First-principles data

formula	case	theory	remark	(+3/+1) charge transition level above the a-InGa₃Zn₂O₈ VBM [eV]
Ga interstitial near the amorphous Al₂O₃/amorphous InGa₃Zn₂O₈ interface	6.8 Å into the amorphous InGa3Zn2O8 from interface 1, bonded to 4 O at charge +3, bonded to 1 In + 3 O at charge +1	TASK	one site in one model; the glass itself may hold the carrier; not converged with the cell's size; the same calculation in HSE06 missed its lab check	2.39